Calculated properties

## cubic ruthenium monoaluminide (space group Pm-3m), point defect Mo(Ru)
RPBE results
remark: not checked against measurements
formation energy relative to the most stable Mo site in the extreme Ru-rich limit, where a native defect has zero formation energy: 2.57 eV
formation energy relative to the most stable Mo site in the extreme Al-rich limit, where a native defect has zero formation energy: 0.49 eV
formation energy above that of the most favorable Mo site, for chemical potentials at the middle of their allowed range: 1.53 eV

## tetragonal copper dialuminide (space group I4/mcm), point defect Mo(Al)
PBEsol results
remark: not checked against measurements
formation energy relative to the most stable Mo site in the extreme Cu-rich limit, where a native defect has zero formation energy: 0.00 eV
formation energy relative to the most stable Mo site in the extreme Al-rich limit, where a native defect has zero formation energy: 0.41 eV
formation energy above that of the most favorable Mo site, for chemical potentials at the middle of their allowed range: 0.00 eV

## NiAl (space group Pm-3m), Mo on Al's site
r2SCAN results
remark: not checked against measurements
formation energy relative to the most stable Mo site in the extreme Ni-rich limit, where a native defect has zero formation energy: 0.00 eV
formation energy relative to the most stable Mo site in the extreme Al-rich limit, where a native defect has zero formation energy: 1.25 eV
formation energy above that of the most favorable Mo site, for chemical potentials at the middle of their allowed range: 0.23 eV

## cubic cobalt monosilicide (space group P213), point defect Mo(Si)
r2SCAN results
remark: not checked against measurements
formation energy relative to the most stable Mo site in the extreme Co-rich limit, where a native defect has zero formation energy: 0.00 eV
formation energy relative to the most stable Mo site in the extreme Si-rich limit, where a native defect has zero formation energy: 1.94 eV
formation energy above that of the most favorable Mo site, for chemical potentials at the middle of their allowed range: 0.26 eV